Q: What does DD-PBE0 on HSE06 geometries give for Al on Hf's site next to a vacancy of O in HfO2 [Pca21] (charge 0, spin 1/2, on the O site with 4 Hf at a mean 2.18 Å, about C1 symmetry, nucleus: Hf with 6 O at 2.03 to 2.21 Å, with the most spin) (remark: hardly checked against measurements for such a metal; the electron may be partly the host's own; the orbital term is left out, and may be large; the isotropic part lacks core polarization)?
A: The ¹⁷⁷Hf Fermi contact hyperfine interaction is 148 MHz and the axial part (A∥ − A<sub>iso</sub>)/2 of the ¹⁷⁷Hf hyperfine tensor is 11.4 MHz.